Co2H (cobalt hydride) in P-3m1, transition: Curie; r2SCAN linear response; mean-field Curie temperature from linear-response theory: 2424 K; Weiss constant θ from linear-response Jij: 2424 K; magnon bandwidth from linear-response theory: 1176 meV; linear-response spin-wave stiffness constant: 700 meV Å²